Calculated properties

- gas-phase abstraction Rh(EtCp)(cod) + H → Rh(cyclo[CH2CH2CHCHCH2CHCHCH])(EtCp) + H2, cod: 1,5-cyclooctadiene: r²SCAN-D4//ωB97X-D3(BJ) (remark: the same calculation in ωB97M-V missed its lab check on activation energies) enthalpic barrier at 298 K from infinitely separated reactants along the doublet reaction path -19.4 kJ/mol
- Ti2AlC (P63/mmc), Cl_{i} defect, most stable site, Cl next to 2 Ti and 3 Al, Cl taken from Cl2 gas: r²SCAN+rVV10 on rescaled r²SCAN geometries (remark: not checked against measurements) dissolution energy neglecting zero-point vibrations 0.54 eV, solution energy E_sol with r²SCAN ZPE 0.57 eV
- an O vacancy holding one H in amorphous Sn-Zn oxide (Sn:Zn = 2:1): r2SCAN meta-GGA (remark: a learned potential made the glass; not checked against measurements; the RPA puts such levels lower in energy; some of its traps are shallow in r2SCAN, and may ionise in a larger cell; at some sites another trap is over 1 eV lower) std. dev. of the charge-state transition level ε(+1/-1) over sites 0.31 eV, std. dev. of ε(+1/-1) across sites, each charge state taken after any hop to lower energy 0.35 eV
- Nb(110) with 0.8×10¹⁴ Br/cm² on its terrace, etch step *NbBr2 + *Br → NbBr3(g) (the Nb is an adatom, and takes Br from the terrace), 1.23 nm² cell: r²SCAN+rVV10 (remark: not checked against measurements; a higher saddle may lie on the way) reaction barrier 0.47 eV, reverse activation energy from the adsorbed products 0.06 eV
- bare TaC(100) slab, recoil ejection of Ta from the surface, kick along the outward normal to the Ta atom, which has 5 Ta-C bonds to the surface and lies 0.18 Å below the highest atom, 0.79 nm² cell at 0 K: PBEsol on r²SCAN geometries (remark: not checked against measurements) neutral Ta removal energy at frozen geometry 14.24 eV
- reaction of WF6 with CH3CH2OH to form W(CH3CH2O)F5 and HF in the gas phase: r²SCAN-D4//ωB97X-D3(BJ) (remark: the same calculation in ωB97M-V missed its lab check on activation energies) 298 K activation enthalpy for the singlet channel measured from the separated-reactant asymptote 38.9 kJ/mol
- third transition state in the aqueous cleavage of the Sc-O bond of Sc(OH)2(H2O)-OSi(OH)3 (a cluster model of a silicate of Sc) by HF2⁻, 3 further explicit waters, etchant at 1 mol/L, a path on which the metal first binds the new group; at this point: 2 H transfers: B3LYP-D4/C-PCM Sc(central)–O(leaving) bond length 2.245 angstrom, absolute value of the imaginary frequency 1030 cm-1
- alpha-cristobalite SiO2 (101) surface carrying 4.9 × 10¹⁴ single silanols/cm², band of the rock of CH3 bonded to Hf (mixed with the motion of the slab's own bonds; 3 modes per cell) at the reacting site after the step O-H* + Hf(MeCp)2Me(OMe) → O-Hf(MeCp)Me(OMe)* + MeCpH, 1.6 nm² cell: r²SCAN+rVV10 (remark: not checked against measurements; the product may have lower forms; less sure, as it couples to atoms that were held) IR intensity per cell with the field normal to the surface 9.4 km/mol